DFT results

Within rVV10, 1T-NbS<sub>2</sub> in P-3m1, #164 (at 0.5 GPa) is found to have a D(E) averaged from about 0.2 eV below to about 0.2 eV above E<sub>F</sub> of 0.644 states/eV per atom and a ⟨v<sub>F</sub>⟩ of 4.182 10⁵ m/s.
LaCoAl6 in P4/mmm (on the lattice of LaCoGa6) was studied in PBEsol, where its D(E) averaged from about 0.2 eV below to about 0.2 eV above E<sub>F</sub> equals 0.405 states/eV per atom, its Voigt–Reuss–Hill shear modulus equals 57.49 GPa, its Hill-averaged Young's modulus equals 146.3 GPa, its second-order elastic constant C<sub>11</sub> equals 185.9 GPa, its second-order elastic constant C<sub>12</sub> equals 51.92 GPa and its second-order elastic constant C<sub>13</sub> equals 72.07 GPa.
Ir7Ni in Fm-3m (+1.5% uniaxial strain along [110]) was studied in r2SCAN, where its D(E) averaged from about 0.2 eV below to about 0.2 eV above E<sub>F</sub> equals 0.816 states/eV per atom, its electron spin polarization in an energy window around E<sub>F</sub> equals -9.61 % and its largest on-site spin moment equals 1.099 Bohr magnetons.
Ti4Zr4CN in C2/m was studied in PBEsol, where its D(E) averaged from about 0.2 eV below to about 0.2 eV above E<sub>F</sub> equals 1.006 states/eV per atom.
BaVP<sub>2</sub> in P4/nmm, #129 was studied in SOGGA, where its D(E) averaged from about 0.2 eV below to about 0.2 eV above E<sub>F</sub> equals 0.769 states/eV per atom, its electron spin polarization in an energy window around E<sub>F</sub> equals 16.97 % and its largest on-site spin moment equals 0.323 Bohr magnetons.
Mg<sub>3</sub>Y<sub>2</sub>Co<sub>2</sub> in Cmmm, #65 (+3.6% shear deformation between [100] and [010]) was studied in LDA, where its D(E) averaged from about 0.2 eV below to about 0.2 eV above E<sub>F</sub> equals 0.808 states/eV per atom.
Within r2SCAN+D3(BJ), PdGeSe<sub>4</sub> in P2/m, #10 (ε<sub>biax</sub> = +3% in the (100) plane) is found to have a D(E) averaged from about 0.2 eV below to about 0.2 eV above E<sub>F</sub> of 0.198 states/eV per atom, a total energy per atom referenced to zero strain of 18.04 meV/atom and an average of the two in-plane principal stresses (tension taken as positive) of 4.187 GPa.
Within LDA, HfZr<sub>4</sub>C<sub>4</sub>As in I4/mmm, #139 is found to have a D(E) averaged from about 0.2 eV below to about 0.2 eV above E<sub>F</sub> of 0.209 states/eV per atom.